First-principles data

compound  space group  theory  result
CeAsO3  P21/c  r2SCAN+U  elastic modulus c11 118 GPa; elastic modulus c12 56.1 GPa; elastic modulus c13 88.4 GPa; elastic modulus c22 154 GPa; elastic modulus c23 79.0 GPa; elastic modulus c33 149 GPa
Cs2PbNb6Cl18  R-3  r2SCAN+SOC  valence-band spin-splitting energy 0.00 meV; linear-in-k valence-band spin-splitting parameter 0.00 eV Å; conduction-band spin splitting 0.00 meV; CB spin-splitting coefficient α 0.00 eV Å
AlZn3Cu4Ca2  P-4m2  r²SCAN  reflectance at 450 nm 72 %; reflectance at 550 nm 82 %; reflectance at 633 nm 84 %; reflectance at 650 nm 84 %
ErPd2Sn  Fm-3m  r²SCAN  reflectance at 450 nm 27 %; reflectance at 550 nm 57 %; reflectance at 633 nm 59 %; reflectance at 650 nm 61 %
AlFeCuO4  P21  r2SCAN+U  elastic shear modulus 53.7 GPa; E 148 GPa; transverse contraction ratio 0.38; calculated density 5.03 g/cm3; bulk modulus under hydrostatic loading 196 GPa; universal elastic anisotropy (AU) 6.5
LaMg4Ni2  P42/mnm  r²SCAN  real relative permittivity (n² − k²) at 633 nm -9.5; imaginary relative permittivity (2nk) at 633 nm 16
CoAl2Cl8  C2/c  HSE  calculated direct band gap 4.31 eV
K2TlUS4  P2/m  r2SCAN+rVV10  mean atomic volume 28.0 Å³/atom
Al12Pd7Sr2  P-6  r²SCAN  reflectance at 450 nm 47 %; reflectance at 550 nm 54 %; reflectance at 633 nm 58 %; reflectance at 650 nm 59 %
Ba2SiSe3S  P21/m  r2SCAN+rVV10  hydrostatic pressure coefficient of the energy gap -14.2 meV/GPa; calculated change in band gap per unit volumetric strain 0.41 eV; calculated aV (lowest direct gap) 0.27 eV; bulk modulus under hydrostatic loading 28.6 GPa
RuLa3Ba  C2/m  r²SCAN  wavelength of the reflectance dip 500 nm; reflectance R(λ_dip) 50 %
Zn4CrV  F-43m  r²SCAN  reflectance at 450 nm 53 %; reflectance at 550 nm 55 %; reflectance at 633 nm 53 %; reflectance at 650 nm 54 %
Ca3Mg7Au4  C2/m  r²SCAN  CIE L* 90; CIELAB a* -1; b* 4; C*ab 5
LuPu2O6  Immm  r2SCAN+U  absolute local spin moment on Pu including SOC 3.16 Bohr magnetons; total spin magnetic moment with spin-orbit coupling 6.73 μB per formula unit
Ag3Ca  R-3m  r²SCAN  mean Bader charge on calcium atoms 1.40 e; mean Bader charge on silver atoms -0.47 e
MnScInF6  P312  r2SCAN+U  principal component of the electric field gradient at the fluorine site -2.96 ×10²¹ V/m²; asymmetry parameter of the electric field gradient at F 0.71